Compound & Space group & System & Theory & Result & experimental value \\
\hline
monoclinic CrVOF₅ & P2₁ & - & DFT-PBE & ΔH$_f$ -2.7 eV per atom & - \\
cubic Rb$_2$KInF$_6$ & - & - & DFT-HSE06 & calculated minimum direct band gap 7.78 eV & - \\
CuNiF$_6$ & R-3 & - & r2SCAN+U & net magnetic moment μ 0.1 μB per atom & - \\
MnCrO3 & P-1 & - & r2SCAN+rVV10 & net magnetic moment μ 0.0 μB per atom & - \\
monoclinic Pb₂PdI₆ & P2₁/c & - & r2SCAN+rVV10 & D$_{calc}$ 6.60 g/cm3; E$_{coh}$ per atom 2.70 eV per atom & - \\
LuCrB$_4$ & Cmmm & spin polarisation off & DFT-r2SCAN & volume 9 A^3/atom & - \\
Ba$_2$SnI$_6$ & P-3m1 & - & r2SCAN+rVV10 & ΔH$_f$ -1.5 eV per atom & - \\
AgAuCd$_2$ & Fm-3m & - & DFT-r2SCAN & net magnetic moment μ 0.0 μB per atom & - \\
Cs2MoO4 & C2/m & - & DFT-PBE & D$_{calc}$ 4.14 g/cm3; E$_{coh}$ per atom 5.03 eV per atom & Cs2MoO4 (orthorhombic, Pnma): density 4.36 g/cm³ (ceramic, 298 K, theoretical density from X-ray lattice parameters, powder XRD) \\
CsAu & P6$_3$/mmc & - & DFT-PBE & D$_{calc}$ 4.34 g/cm3; energy relative to competing phases 47 meV atom⁻¹; E$_{coh}$ per atom 2.15 eV per atom & CsAu (CsCl type, Pm-3m): density 7.065 g/cm³ \\
Na$_2$AgP & Cmcm & - & DFT-r2SCAN & D$_{calc}$ 3.57 g/cm3; energy relative to competing phases -58 meV atom⁻¹; E$_{coh}$ per atom 2.53 eV per atom & - \\
CaMgZnAs$_2$ & P-3m1 & - & DFT-r2SCAN & calculated bandgap 1.3 eV & - \\